DFT results

crystal, symmetry, functional, remark, theoretical VBM–CBM gap [eV]
CoW₃P₆O₂₄, "R3, rhombohedral", HSE06, -, 1.23
Bi₂PtMg₈, "C2/m, monoclinic", HSE06, -, 0.00
Pd₃MgBa₂As₄, "P4̄m2, tetragonal", HSE06, -, 0.00
La4AuO4I3, Amm2, HSE06, -, 3.20
Os₂K₃RbO₆, "P3̄, trigonal", HSE06, -, 3.22
PtNi₇Co₄, "P1̄, triclinic", r2SCAN, -, 0.00
Ba2YTi3O8, P4/mmm, HSE06, -, 0.00
C₁₆H₁₄O₆, "Pba2, orthorhombic", HSE06, -, 3.43
NpCaCsBr₆, "P3̄1c, trigonal", HSE06, -, 3.80
C₁₃H₁₂Cl₂N₄OPb, "P1̄, triclinic", HSE06, -, 3.16
ReZnF₆, "R3̄, rhombohedral", HSE06, -, 4.05
TiMgLi₂O₄, "I4̄m2, tetragonal", HSE06, -, 3.48
MnSeS, C2/m, HSE06, -, 0.00
TiMnLaSrO₆, "Pc, monoclinic", HSE06, -, 2.02
La₂AgKBr₈, "P2/m, monoclinic", r²SCAN+rVV10, -, 2.95
Al₁₆Os₇Hf₆, "Fm3̄m, cubic", r2SCAN, -, 0.00
InBaF₅, "P2₁/c, monoclinic", r2SCAN, -, 5.84
Au2InSn, Pmmn, r2SCAN, -, 0.00
Hf₂Sc₃MgN₆, "C2/m, monoclinic", r2SCAN, -, 0.00
DyPr₂K₃Te₆, "C2/m, monoclinic", HSE06, 4f levels left out, 1.88
ZrPS, "P4/nmm, tetragonal", HSE06, -, 0.00
HgCuNa₂Cl₆, "P1, triclinic", HSE06, -, 2.71
NiTeF₆, "R3̄, rhombohedral", HSE06, -, 4.82
SnAl₂Ga₃La₃O₁₄, "P321, trigonal", GW (G0W0@r²SCAN), -, 6.26